| Formula | Symmetry | System | Theory | Result |
|---|---|---|---|---|
| PbSnO3 | Cmcm | on the lattice of PbGeO3 | PBE+D3(BJ) | average nearest-neighbor distance 2.116 Å; mean bond length between the Sn site and its 6 nearest neighbours 2.047 Å |
| MnFe2Ni9 | P-3m1 | +4.5% biaxial strain in the (0001) plane | RPBE | density of states N(E) averaged over approximately E<sub>F</sub> ± 0.4 eV 0.828 states/eV per atom; spin polarisation of the electronic states near the Fermi level -49.87 %; maximum local spin moment 3.570 μB |